Calculated properties

| Compound | Space group | Functional | Remark | Formation energy per atom [eV/atom] |
|---|---|---|---|---|
| C2N4OY2 | C2/c | PBE | - | -1.3 |
| Ir2O8TaW | Cmm2 | LDA | - | -2.0 |
| Fe2NiPt | R-3m | r²SCAN | doubtful: it includes the strain energy of another functional's geometry | 0.0 |
| InSb3Te6 | R3m | LDA | - | -0.2 |